Computed values

r2SCAN ΔSCF on r2SCAN+rVV10 geometries gives an O atom (bonded to W, and to Si of the surface) of intact adsorbed WOCl4 on clean CoSi2(111) surface with Si–Co–Si trilayer termination (adsorbed at a surface density of 0.91 × 10¹⁴ per cm²) (remark: not checked against measurements; partly dissociated, with a bond stretched by over 18%; at best metastable, as a reacted form is lower) a core-level O 1s binding-energy shift (relative to O bonded to W in gaseous WOCl4, after adding the adsorbate-free surface's work function) of -2.70 eV, an initial-state part of the O 1s shift (relative to O bonded to W in gaseous WOCl4, after adding the adsorbate-free surface's work function) of -0.32 eV and a final-state (screening) part of the O 1s shift (relative to O bonded to W in gaseous WOCl4, after adding the adsorbate-free surface's work function) of -2.38 eV.
HSE06 ΔSCF on r2SCAN+rVV10 geometries predicts that an O atom (in C2H6AlO; bonded to C and Al; accepting an H bond from O) of the adsorbed product of the step O-AlMe2* + H2O2 → O-AlMe(OMe)* + H2O (earlier: AlMe3 monomer binds at O-H and loses Me as CH4) on hydroxylated α-Al2O3(0001) (15.3 bridging OH/nm²) (adsorbed at a surface density of 0.73 × 10¹⁴ per cm²) (remark: not checked against measurements; the product may have lower forms) has a core-level O 1s binding-energy shift (relative to O bonded to H and O in gaseous H2O2) of -5.50 eV.
HSE06 ΔSCF on r2SCAN geometries predicts that an O atom (neighbours In at 2.08 Å (which has 5 O), In at 2.22 Å (5 O), In at 2.25 Å (5 O), In at 2.36 Å (6 O)) in amorphous In-Ga-Zn oxide (In:Ga:Zn = 10:1:1) (defect-free, quenched sample 5) (remark: not checked against measurements; a learned potential made the glass) has a core-level O 1s binding-energy shift (relative to its element's mean in the defect-free film) of 0.23 eV.
PBEsol ΔSCF on r2SCAN geometries gives a Nb_{Hf}-V_{Hf} pair in monoclinic HfO2 (charge -3, atom: O with 2 Hf at 1.93 to 2.00 Å, 2.1 Å from the defect) (remark: such values missed their lab check) a core-level O 1s binding-energy shift (relative to the same site in the perfect crystal) of -1.57 eV and a core-level O 1s binding-energy shift (relative to the mean over O's sites in the perfect crystal) of -1.80 eV.
r2SCAN ΔSCF gives an O atom (of a hydroxyl; neighbours Zn at 1.91 Å (which has 4 O), Zn at 1.99 Å (3 O); H at 0.969 Å; 0.97 Å from the defect) at interstitial H (charge -1; as a hydroxyl; nearest metals Zn at 2.5 Å, Zn at 2.6 Å, Zn at 3.0 Å, Ga at 3.0 Å and Zn at 3.2 Å) in amorphous Ga-Zn mixed oxide with a molar Ga-to-Zn ratio of 1:1 (remark: a learned potential made the glass; metals trap two of the electrons; without the cell's charged background, about 0.2 eV higher per unit of positive charge) a core-level O 1s binding-energy shift (relative to its element's mean in the defect-free film) of 1.03 eV.
PBEsol ΔSCF on HSE06 geometries gives an O atom (bonded to 2 Si at 1.65 to 1.68 Å and 1 La at 2.48 Å; bonded to the added La; 0.6 Å into the amorphous SiO2 from the interface) at an O vacancy with 2 La in place of Hf and Zr beside it (charge 0; 0.8 Å into the orthorhombic Hf0.5Zr0.5O2 from the interface) in a stack of interface model of orthorhombic Hf0.5Zr0.5O2(100) on a-SiO2 (remark: atoms' shifts narrowly missed their lab check; one small model of the interface; the alloy is an ordered stand-in; includes a wider rearrangement of the stack; atoms move off their sites) a core-level O 1s binding-energy shift (relative to the same atom without the defect) of -0.07 eV, an initial-state part of the O 1s shift (relative to the same atom without the defect) of -0.27 eV and a final-state (screening) part of the O 1s shift (relative to the same atom without the defect) of 0.20 eV.
r2SCAN ΔSCF gives an O atom (bonded to 1 Al at 1.77 Å, 1 Hf at 1.99 Å and 1 Ti at 2.04 Å; bonded to the added Al; 2.0 Å into the monoclinic HfO2(010) from the electrode's outer plane) at Al on Hf's site (3.3 Å into the monoclinic HfO2(010) from the electrode's outer plane) in a stack of HfO2 (monoclinic, (010) orientation) between TiN(001) electrode layers (remark: atoms' shifts narrowly missed their lab check; one small model of the interface; the stack has a lower, rebuilt form; the shift's zero is unsure by a few tenths of an eV) a core-level O 1s binding-energy shift (relative to the mean line 3 to 5.5 Å from the metal in the monoclinic HfO2(010) without the defect) of -0.59 eV.
HSE06 ΔSCF on r2SCAN geometries predicts that an O atom (neighbours Ga at 1.89 Å (which has 4 O), Ga at 1.92 Å (4 O), Zn at 2.10 Å (4 O); 1.84 Å from the defect) at an O vacancy holding one H (charge +1; as H on metal; the missing O was bonded to 2 Ga and 1 Zn; nearest metals Ga at 1.7 Å, Zn at 2.2 Å, Ga at 2.2 Å, Zn at 2.8 Å and Ga at 3.2 Å) in amorphous indium gallium zinc oxide with an atomic ratio of In:Ga:Zn = 2:3:1 (remark: not checked against measurements; a learned potential made the glass; includes a lasting rearrangement of the glass; without the cell's charged background, about 0.2 eV higher per unit of positive charge) has a core-level O 1s binding-energy shift (relative to its element's mean in the defect-free film) of 0.89 eV.